Simulation summary

Within r2SCAN+U, hexagonal Cu$_3$Ga$_2$RhO$_6$ (P6$_3$/mcm) is found to have an enthalpy of formation of -1.38 eV per atom.
Within r2SCAN, LuNiC2 (Cm) is found to have a ρ$_{calc}$ of 9.38 g/cc, a decomposition energy ΔE$_d$ (compound minus competing phases) of -44 meV atom⁻¹, an energy of cohesion of 6.47 eV per atom and a total density of states (TDOS) at E$_F$ of 0.12 per eV per atom.
Within r2SCAN+rVV10, trigonal GaSbSe (P$\bar{3}$m1) is found to have a volume of 28.3 Å3/atom.
Within r2SCAN, rhombohedral Tl$_{12}$CuIn$_{13}$Se$_{26}$ (R3) is found to have a magnetic moment of 0.00 μB per atom.
Within HSE06, orthorhombic TeO$_2$ (Fdd2) is found to have a total (electronic + ionic) dielectric constant of 15.9. When TeO2 (P41212) is measured, the static permittivity is 23.4 (single crystal, 298 K).
Within r2SCAN+U, orthorhombic Na$_2$PbNiO$_4$ (I2$_1$2$_1$2$_1$) (temperature: 300) (remark: without scattering by spins) is found to have a r2SCAN+U BTE mean phonon thermal conductivity at 300 K neglecting phonon-isotope scattering of 3.76 W m⁻¹ K⁻¹.
monoclinic KHg$_2$NbMo$_2$Te$_2$Se$_4$ (Cm) was studied in r2SCAN+rVV10, where its ρ$_{calc}$ equals 7.08 g/cc, its decomposition energy ΔE$_d$ (compound minus competing phases) equals 103 meV atom⁻¹ and its energy of cohesion equals 3.67 eV per atom.
Within r2SCAN, intrinsic part, bands filled at 300 K, HgAuTe5 (R3m) is found to have an intrinsic spin Hall conductivity calculated with r²SCAN of -45 ħ/e S/cm and a σ$_{SH}$ (r2SCAN, spin ∥ spin current) of 152 ħ/e S/cm.
Within r2SCAN, static, by perturbation theory, monoclinic Nb$_3$TeIBr$_3$Cl$_3$ (Cm) is found to have a largest zero-frequency second-harmonic coefficient d for co-polarized fields of 281.73 pm/V and a powder average of the second-order non-linear coefficient d at zero frequency of 118.03 pm/V.
Within r2SCAN with the gap of HSE06, with independent particles, tetragonal SrMg$_2$InGaN$_4$ (P4$_2$/m) is found to have an imaginary refractive index k of the film at 193 nm of 1.21 and a refractive index n of the film at 193 nm of 2.11.
Within r2SCAN, trigonal Mg$_4$GaB$_4$N (P$\bar{3}$m1) is found to have a magnetic moment of 0.00 μB per atom.
trigonal Mg$_2$Sn(CN$_2$)N$_2$ (P$\bar{3}$m1) was studied in r2SCAN, where its enthalpy of formation equals -0.59 eV per atom.